{"formula": "ordered Mg0.25Zn0.75Cl2", "sg": "P1, no. 1", "xc": "LAK", "mean electron mass [m_e]": 0.45}